DFT results

Formula, Space group, Case, Method, Remark, Result, experiment
Hg₂CdSeTe₂, No. 156, -, PBE+D3, -, calculated energy of the lowest unoccupied state relative to the highest occupied state 0.000 eV, -
VHfSi, No. 129, "Zr on the Hf site (Zr_Hf), x_Zr = 12.5%", DFT-r2SCAN, -, density of electronic states g(E) within roughly 0.4 eV on either side of the Fermi level 0.447 states/eV per atom, -
Nb2W3Mo2, C2/m, -, DFT-PBEsol, doubtful: it includes the strain energy of another functional's geometry, formation enthalpy -0.04 eV/atom, -
ditantalum pentoxide(110) surface, No. 65, slab thickness = 3.7 Å, optB88-vdW, doubtful: it includes the strain energy of another functional's geometry, surface energy 0.77 J/m2, -
YTh3P7Cl, P1, close pair, SevenNet-0 (machine-learned potential), -, defect–defect interaction energy (negative if attractive) 0.498 eV, -
indium monobismuthide(112̄0) surface, No. 194, slab thickness = 6.5 Å, DFT (LDA), -, density of electronic states g(E) within roughly 0.4 eV on either side of the Fermi level 0.612 states/eV per atom, -
Sn₃CuAu₂(101̄0) surface, No. 164, slab thickness = 3.7 Å, PET-OMAD-S (machine-learned potential), -, surface energy 0.62 J/m2, -
spinel MgGa2O4, Fd-3m, -, PBE0@PBE, -, calculated largest spacing between adjacent energy levels near the Fermi level 5.457 eV; calculated energy of the lowest unoccupied state relative to the highest occupied state 5.457 eV, -
VNbCN, P3m1, "(11-20) surface, 8.7 Å film", DFT-PBEsol, -, surface energy 2.89 J/m2, -
InGaAlAs3, Imm2, -, DFT-PBEsol, -, directionally averaged hole effective mass (harmonic mean) 0.086 m₀; arithmetic mean of the Voigt and Reuss shear moduli 35.09 GPa; Young's modulus E in the Hill approximation 89.26 GPa; ν_H 0.272; Vickers hardness (empirical model) 5.298 GPa, -
CoSb₂Te₄, No. 166, -, rev-vdW-DF2, -, formation enthalpy -0.02 eV/atom, -
B1 sodium fluoride, -, "Na-site Co, 1 in 16", DFT-PBE, -, net spin magnetization integrated over the cell 2.031 μ_B; maximum local spin moment 1.847 μ_B, -
tungsten(IV) sulfide, -, "Se on the S site (Se_S) in a sheet, sublattice concentration 1/24", vdW-DF-cx, doubtful, E_vac − E_VBM 5.74 eV, -
NiIr3, Pm-3m, -, SevenNet-l3i5 (machine-learned potential), -, arithmetic mean of the Voigt and Reuss shear moduli 110.9 GPa; Young's modulus E in the Hill approximation 298.5 GPa; ω_max(Γ) of the simulation cell 180.6 1/cm; mixing energy relative to Ir and Ni in the Fm3̄m structure 22.00 meV/atom; ν_H 0.346; isotropic aggregate V_P 4.933 km/s, -
WTaCSi, No. 2, "neutral Ta monovacancy (V_Ta) (16-fold site), biaxial ε_∥ = +1.2%, (001) plane in the ordered lattice's basis, cell size 24 atoms", DFT-r2SCAN, -, density of electronic states g(E) within roughly 0.4 eV on either side of the Fermi level 0.371 states/eV per atom, -
Ta₂HfC₃, No. 164, "neutral Ta monovacancy (V_Ta) (site 1 of 3), calculated in a cell of 48 atoms", DFT-PBEsol, -, average outward displacement of the defect's nearest neighbors 0.053 Å; maximum atomic displacement in the host lattice 0.077 Å, -
BiCs₃SbBr₉, No. 156, -, DFT-PBEsol, -, formation enthalpy -1.37 eV/atom, -
half-Heusler SnCuMg, -, -, LAK, doubtful, density of electronic states g(E) within roughly 0.4 eV on either side of the Fermi level 0.339 states/eV per atom, -
GeSi₃, No. 115, "As on the Ge site (As_Ge), sublattice concentration 1/8", DFT-PBEsol, -, substitutional energy 0.39 eV, -
TlBaSiH(112̄0) surface, No. 156, slab thickness = 9.0 Å, DFT (LDA), -, calculated min. direct gap 0.638 eV, -
alpha-Ti₃C₂Si, -, -, LAK, -, density of electronic states g(E) within roughly 0.4 eV on either side of the Fermi level 0.299 states/eV per atom, -
Hf3S5Te, R3, "sheet, 1 layer", PBE+D3(BJ), doubtful, E_vac − E_VBM 5.77 eV, -
AlGaPSb, No. 160, -, DFT-PBEsol, -, lattice parameter a 4.087 Å; lattice constant c 20.44 Å, -
HgCs₂TeS, No. 26, -, PBE+D3(BJ), -, directionally averaged hole effective mass (harmonic mean) 1.132 m₀, -
Hf₂CN, No. 12, -, DFT-r2SCAN, -, density of electronic states g(E) within roughly 0.4 eV on either side of the Fermi level 0.278 states/eV per atom, -
Hf3ZrSe8, P2/m, "sheet, 2 layers", DFT-HSE06, -, E_vac − E_VBM 5.95 eV, -
SnSiO₄(110) surface, No. 20, slab thickness = 5.1 Å, DFT-r2SCAN, -, electron affinity χ 5.21 eV, -
rhombohedral bismuth(III) iodide, -, "two-dimensional (2D) nanosheet, N = 3 layers", PBE+D3(BJ), -, cleaving energy 0.21 J/m2, -
MoGeSi(100) surface, No. 31, slab thickness = 8.4 Å, DFT (LDA), -, mean nearest-neighbor separation 2.494 Å; z_max − z_min of the slab's atomic positions 6.901 Å; shortest interatomic contact 2.435 Å, -
γ-GaSe, R3m, "sheet, 3 layers", MACE-MPA-0+D3(BJ) (machine-learned potential), -, cleaving energy 0.34 J/m2, -
C49 TiSi2, Cmcm, -, rVV10, doubtful: it includes the strain energy of another functional's geometry, formation enthalpy -0.43 eV/atom, "TiSi2 (orthorhombic, Fddd): formation enthalpy -42.9 kcal/mol"
ZrSeTe, -, "Bi on the Te site (Bi_Te) in a sheet, with 14.3% bismuth and -2% equibiaxial strain in the sheet plane", DFT-PBE, -, z_max − z_min of the atomic positions 3.681 Å; average distance from the dopant site to its 3 nearest neighbors 3.107 Å; relative variation of the area per atom 0.000 %, -